Simulation summary

According to r²SCAN+U, ZnNi2O4 (I41/a) has a bandgap pressure coefficient α_P of 4.2 meV/GPa, a theoretical volumetric deformation potential of the energy gap of -0.80 eV, a theoretical rate of change of the minimum vertical gap with the natural logarithm of volume of -1.53 eV, a logarithmic volume derivative of the magnetic moment of 1.18 and a bulk modulus B of 190 GPa.